r2SCAN gives HfSn3O8 in C222 (-2.25% isotropic strain within the (001) plane) a mean electron effective mass of 0.34 electron masses.
PBEsol predicts that SrPbZrHfO6 in I-4 (remark: doubtful) has a mean electron effective mass of 0.48 electron masses.
PBEsol predicts that Mg4HfSiO8 in F-43m has a mean electron effective mass of 0.38 electron masses.
LDA gives ordered MgS0.5Se0.375Te0.125 in P3m1 a mean electron effective mass of 0.20 electron masses.
r²SCAN+rVV10 gives barium monoferrite (BaFe2S4) (+2.4% isotropic strain within the (001) plane) (remark: doubtful) a mean electron effective mass of 2.94 electron masses.
PBEsol gives lithium gallium sulfide in P21 a mean electron effective mass of 0.36 electron masses.
GLLB-SC predicts that MgSnS2 in P4/nmm has a mean electron effective mass of 0.66 electron masses.
PBE gives SnSi5C6 in P3m1 (-2.4% isotropic strain within the (0001) plane) a mean electron effective mass of 0.54 electron masses.
LAK gives barium dioxide in Pnma (at a pressure of 1.5 GPa) (remark: doubtful) a mean electron effective mass of 1.79 electron masses.
r2SCAN gives MgB2H8 in P42nm (+1% (100) biaxial strain, out-of-plane dimension fixed) a mean electron effective mass of 0.61 electron masses.
PBE predicts that Ca2AgInO4 in P4/mmm has a mean electron effective mass of 0.34 electron masses.
PBE predicts that ordered Sn0.2Ge0.8Te in Cm (-1.2% isotropic strain within the (001) plane) has a mean electron effective mass of 0.22 electron masses.